Within transition-state theory on r2SCAN+rVV10, the reaction [C4H9S]* + Ru(tmm)(CO)3 → [C4H9S]Ru(tmm)(CO)2* + CO (Ru(tmm)(CO)3 = tricarbonyl(trimethylenemethane)ruthenium) at a full inhibitor layer of butanethiol (bound by BuSH → C4H9S* + ½ H2; 5.7 per nm²), less one molecule per cell, on clean Ru(0001) (lateral cell area 1.57 nm², under 10 Pa of gas) (remark: not checked against measurements; from a constrained structure, not a true saddle; the true top may be higher; with estimated vibrations) is found to have a log10 of the forward prefactor in s⁻¹ at 250 °C, with the adsorbed state as the initial state of 12.5 and a decadic logarithm of the rate coefficient in s⁻¹ for reaction out of the adsorbed state at 250 °C of -1.9. The reaction MoCl5 → MoCl4* + Cl* at a full inhibitor layer of pyrrole (bound by pyrrole + OH* → C4H4N* + H2O; 2.7 per nm²) on a-Al₂O₃ slab with 7.2 surface OH per nm² (lateral cell area 1.11 nm², under 10 Pa of gas) was studied in transition-state theory on r2SCAN+rVV10 (remark: not checked against measurements; one patch of a glass that a learned potential made; the slab has a lower form; with estimated vibrations), where its log10 of the forward prefactor in s⁻¹ at 400 °C, with the adsorbed state as the initial state equals 13.2 and its decadic logarithm of the rate coefficient in s⁻¹ for reaction out of the adsorbed state at 400 °C equals 4.6. The reaction [C2H3O2]* + Mo(cht)(CO)3 → [C2H3O2]Mo(cht)(CO)2* + CO (Mo(cht)(CO)3 = tricarbonyl(cycloheptatriene)molybdenum) at a full inhibitor layer of acetic acid (bound by AcOH → C2H3O2* + ½ H2; 5.6 per nm²), less one molecule per cell, on bare TiN(100) (1.78 nm² cell, gas at 10 Pa) was studied in transition-state theory on r2SCAN+rVV10 (remark: not checked against measurements; a spectator ligand has slipped on or left its metal; an unconfirmed saddle; with estimated vibrations), where its log10 of the forward prefactor in s⁻¹ at 250 °C, with the adsorbed state as the initial state equals 13.1 and its decadic logarithm of the rate coefficient in s⁻¹ for reaction out of the adsorbed state at 250 °C equals -11.8. The reaction O-H* + Ge2H6 → O-GeH3* + GeH4 on a-SiO₂ slab with 4.1 surface OH per nm² (lateral cell area 1.45 nm², under 10 Pa of gas) was studied in transition-state theory on r2SCAN+rVV10 (remark: this method missed its lab check on sticking probabilities; one patch of a glass that a learned potential made; the slab has a lower form; with estimated vibrations), where its log10 of the forward prefactor in s⁻¹ at 250 °C, with the adsorbed state as the initial state equals 11.7 and its decadic logarithm of the rate coefficient in s⁻¹ for reaction out of the adsorbed state at 250 °C equals -8.0. The reaction [C2H3O2]* + Zr(NMe2)4 → NMe2* + [C2H3O2]Zr(NMe2)3* (Zr(NMe2)4 = tetrakis(dimethylamido)zirconium) at a full inhibitor layer of acetic acid (bound by AcOH → C2H3O2* + ½ H2; 7.4 per nm²) on bare W(110) (1.48 nm² cell, gas at 10 Pa) was studied in transition-state theory on r2SCAN+rVV10 (remark: not checked against measurements; from a constrained structure, not a true saddle; with estimated vibrations), where its log10 of the forward prefactor in s⁻¹ at 250 °C, with the adsorbed state as the initial state equals 8.0 and its decadic logarithm of the rate coefficient in s⁻¹ for reaction out of the adsorbed state at 250 °C equals -58.9. The reaction [C5H7O2]* + Hf(OiPr)4 → OiPr* + [C5H7O2]Hf(OiPr)3* (Hf(OiPr)4 = tetraisopropoxohafnium) at a full inhibitor layer of acetylacetone (enol) (bound by Hacac → C5H7O2* + ½ H2; 2.7 per nm²) on clean Cu(111) (lateral cell area 1.48 nm², under 10 Pa of gas) was studied in transition-state theory on r2SCAN+rVV10 (remark: not checked against measurements; an unconfirmed saddle; with estimated vibrations), where its log10 of the forward prefactor in s⁻¹ at 250 °C, with the adsorbed state as the initial state equals 13.1 and its decadic logarithm of the rate coefficient in s⁻¹ for reaction out of the adsorbed state at 250 °C equals 5.4. The reaction Mo(CO)6 → MoC6O6(NH2)* (in which the surface's Si-N bond parts, with what it took from the surface in brackets) at a full inhibitor layer of benzenethiol (bound by PhSH + NH2* → C6H5S* + NH3; 3.4 per nm²), less one molecule per cell, on amorphous Si3N4 with 4.3 NH2 and 4.3 NH per nm² (1.16 nm² cell, gas at 10 Pa) was studied in transition-state theory on r2SCAN+rVV10 (remark: not checked against measurements; its edge-sharing tetrahedra may be unusually reactive; one patch of a glass that a learned potential made; the slab has a lower form; with estimated vibrations), where its log10 of the forward prefactor in s⁻¹ at 250 °C, with the adsorbed state as the initial state equals 12.2 and its decadic logarithm of the rate coefficient in s⁻¹ for reaction out of the adsorbed state at 250 °C equals -2.8. Within transition-state theory on r2SCAN+rVV10, the reaction BuSH → SBu* + H* (by S-H scission; BuSH = butanethiol) on a-HfO₂ slab with 6.7 surface OH per nm² (lateral cell area 1.19 nm², under 10 Pa of gas) (remark: this method missed its lab check on sticking probabilities; one patch of a glass that a learned potential made; with estimated vibrations) is found to have a log10 of the forward prefactor in s⁻¹ at 250 °C, with the adsorbed state as the initial state of 12.7 and a decadic logarithm of the rate coefficient in s⁻¹ for reaction out of the adsorbed state at 250 °C of 10.8.